Task: estimate the PBEsol result for a (001)-oriented NiCu2 surface (I4/mmm, no. 139) (5.3 Å slab).
Answer: surface energy 1.83 J/m2

Q: What does r²SCAN give for Sc4AlInN6 (Cmmm) (remark: doubtful)?
A: The hole effective mass (harmonic mean over directions) is 0.509 m₀.